Calculated properties

The reaction [C6H6N]* + MoF6 → F* + [C6H6N]MoF5* at a full inhibitor layer of aniline (bound by aniline → C6H6N* + ½ H2; 2.6 per nm²) on bare molybdenum(110) (1.54 nm² surface unit cell) was studied in r2SCAN+rVV10 (remark: not checked against measurements; the adsorbed precursor is ionized, so this holds only at about one per cell), where its activation barrier (from the adsorbed state) equals 0.70 eV. The reaction O-H* + Hf(NMe2)4 → O-Hf(NMe2)3* + HNMe2 (Hf(NMe2)4 = tetrakis(dimethylamido)hafnium) at a full inhibitor layer of isopropanol (bound by iPrOH + OH* → C3H7O* + H2O; 5.0 per nm²), less one molecule per cell, on amorphous HfO2 with 6.7 OH/nm² (cell footprint 1.19 nm², gas pressure set to 10 Pa) was studied in transition-state theory on r2SCAN+rVV10 (remark: not checked against measurements; one patch of a glass that a learned potential made; with estimated vibrations), where its Arrhenius activation energy of the reaction from the adsorbed state (250 °C) equals 2.40 eV, its log10 of the prefactor of the reaction from the adsorbed state in s⁻¹ (250 °C) equals 9.9, its log10 of the rate constant of the reaction from the adsorbed state in s⁻¹ (250 °C) equals -13.2, its log10 of the reverse rate constant in s⁻¹ (250 °C) equals 9.6 and its log10 of the reaction probability per collision (250 °C) equals -26.4. Within rev-vdW-DF2//r2SCAN+rVV10, the reaction MoF6 → MoF5* + F* at a full inhibitor layer of butanal (bound by butanal → C4H7O* + ½ H2; 4.0 per nm²) on bare tungsten(110) (1.48 nm² surface unit cell) (remark: not checked against measurements; from a constrained structure, not a true saddle; the adsorbed precursor is ionized, so this holds only at about one per cell; the top may be a constrained point on the way into the layer) is found to have an activation barrier (from the adsorbed state) of 0.66 eV. Within optB88-vdW//r2SCAN+rVV10, the reaction MoO2Cl2 → MoO2Cl* + Cl* at a full inhibitor layer of 1,3-diisopropylimidazol-2-ylidene (bound by IiPr → C9H15N2* + ½ H2; 1.7 per nm²), less one molecule per cell, on bare TiN(100) (1.78 nm² cell) (remark: not checked against measurements; its electronic state is in doubt) is found to have a transition-state energy (relative to the separated reactants) of -3.82 eV, an activation barrier (from the adsorbed state) of 0.83 eV, a shift of the transition-state energy by the inhibitor (inhibited less uninhibited surface, each at its best site) of -0.34 eV and a reaction energy (from the separated reactants to the adsorbed products) of -4.10 eV. Within transition-state theory on r2SCAN+rVV10, the reaction Ru(EtCp)2 → C14H17Ru* + H* (by C-H scission; Ru(EtCp)2 = bis(ethylcyclopentadienyl)ruthenium) at a full inhibitor layer of (dimethylamino)trimethylsilane (bound by SiMe3(NMe2) → SiC5H14N* + ½ H2; 1.9 per nm²), less one molecule per cell, on bare copper(110) (cell footprint 1.08 nm², gas pressure set to 10 Pa) (remark: not checked against measurements; assumes that the H is carried off; with estimated vibrations) is found to have a log10 of the net rate per site in s⁻¹, ignoring competing reactions (150 °C) of -0.7, a log10 of the net rate per site in s⁻¹, ignoring competing reactions (250 °C) of 1.8 and a log10 of the net rate per site in s⁻¹, ignoring competing reactions (350 °C) of 2.2. Within transition-state theory on rev-vdW-DF2//r2SCAN+rVV10, the reaction Mo(MeCp)(CO)2(NO) → Mo(MeCp)(CO)(NO)* + CO (Mo(MeCp)(CO)2(NO) = dicarbonyl(methylcyclopentadienyl)(nitrosyl)molybdenum) at a full inhibitor layer of acetic acid (bound by AcOH + OH* → C2H3O2* + H2O; 3.4 per nm²) on amorphous SiO2 with 4.1 OH/nm² (cell footprint 1.45 nm², gas pressure set to 10 Pa) (remark: not checked against measurements; an unconfirmed saddle; one patch of a glass that a learned potential made; the separated products may be too high; the slab has a lower form; with estimated vibrations) is found to have a log10 of the net rate per site in s⁻¹, ignoring competing reactions (150 °C) of -19.4, a log10 of the net rate per site in s⁻¹, ignoring competing reactions (250 °C) of -16.1 and a log10 of the net rate per site in s⁻¹, ignoring competing reactions (350 °C) of -13.8. The reaction Co(C5H5)* + H2 → CoH(C5H5)* + H* (with that H on an atom that held the fragment) on Cu2O(100) with 5.6 bridging OH per nm² (a model of copper's native oxide), carrying the product of O-H* + CoCp2 → O-Co(C5H5)* + CpH (cell footprint 1.43 nm², gas pressure set to 10 Pa) was studied in transition-state theory on rev-vdW-DF2//r2SCAN+rVV10 (remark: not checked against measurements; a bond of the adsorbed molecule is much longer than in the gas; a spin crossing wasn't calculated; the precursor's own reaction is doubtful), where its Arrhenius activation energy of the reaction from the adsorbed state (250 °C) equals 0.68 eV, its log10 of the rate constant of the reaction from the adsorbed state in s⁻¹ (250 °C) equals 6.5 and its log10 of the forward rate per site in s⁻¹, ignoring the reverse reaction (250 °C) equals -1.8. Within optB88-vdW//r2SCAN+rVV10, the reaction Ru(tmm)(CO)3 → Ru(tmm)(CO)2* + CO* (Ru(tmm)(CO)3 = tricarbonyl(trimethylenemethane)ruthenium) at a full inhibitor layer of (dimethylamino)dimethyl(octyl)silane (bound by SiMe2(nOct)(NMe2) → SiC12H28N* + ½ H2; 1.9 per nm²) on bare Ru(0001) (1.57 nm² cell) (remark: not checked against measurements) is found to have a reaction energy (from the separated reactants to the adsorbed products) of -2.38 eV. Within transition-state theory on HSE06-D3(BJ)//r2SCAN+rVV10, the reaction Ir(MeCp)(chd) → Ir(MeCp)* + chd (Ir(MeCp)(chd) = (1,3-cyclohexadiene)(methylcyclopentadienyl)iridium) on a-Si3N4 surface bearing 4.3 NH2 groups and 4.3 NH groups per nm² (cell footprint 1.16 nm², gas pressure set to 10 Pa) (remark: r2SCAN+rVV10 missed its lab check on sticking probabilities; a higher saddle may lie on the way; a lower path may exist; its edge-sharing tetrahedra may be unusually reactive; one patch of a glass that a learned potential made; the saddle covers only part of the step; the slab has a lower form; with estimated vibrations) is found to have a log10 of the rate constant of the reaction from the adsorbed state in s⁻¹ (250 °C) of -19.3. Within transition-state theory on optB88-vdW//r2SCAN+rVV10, the reaction O-H* + RuO4 → O-RuO3(OH)* on Si-OH/Ge-H-terminated Si0.5Ge0.5(100), every dimer having OH on its Si and H on its Ge, on alternate sides of the row (cell footprint 1.22 nm², gas pressure set to 10 Pa) (remark: r2SCAN+rVV10 missed its lab check on sticking probabilities; a lower path may exist; a lower, reacted state exists; an electron probably moves on adsorption; one random arrangement of the alloy; the product can fall back, so it assumes a further step that takes 1 s; with estimated vibrations) is found to have a log10 of the net rate per site in s⁻¹, ignoring competing reactions (150 °C) of -5.5, a log10 of the net rate per site in s⁻¹, ignoring competing reactions (250 °C) of -7.0, a log10 of the net rate per site in s⁻¹, ignoring competing reactions (350 °C) of -8.1 and a log10 of the net rate per site in s⁻¹, ignoring competing reactions (450 °C) of -8.8. Within rev-vdW-DF2//r2SCAN+rVV10, the reaction Hf(MeCp)2Me(OMe) → Hf(MeCp)2(OMe)* + Me* (Hf(MeCp)2Me(OMe) = methoxo(methyl)bis(methylcyclopentadienyl)hafnium) on bare platinum(111) (1.07 nm² surface unit cell) (remark: not checked against measurements; its electronic state is in doubt) is found to have a reaction energy (from the separated reactants to the adsorbed products, with the surface annealed) of -3.37 eV. The initial uptake of tricarbonyl(trimethylenemethane)ruthenium with no inhibitor on bare WC(0001), ending in W versus amorphous SiO2 with 4.1 OH per nm² (precursor at 10 Pa) was studied in transition-state theory on optB88-vdW//r2SCAN+rVV10 (no better than guessing on published processes) (remark: r2SCAN+rVV10 missed its lab check on sticking probabilities; first steps on ideal surfaces, not a film's selectivity; one patch of a glass that a learned potential made; the reference surface relaxed to a lower form; the slab has a lower form; this approach missed its lab check on selectivity; uptake on WC(0001) may be too high), where its log10 of the uptake rate on WC(0001) over that on SiO2 (150 °C) equals 4.6.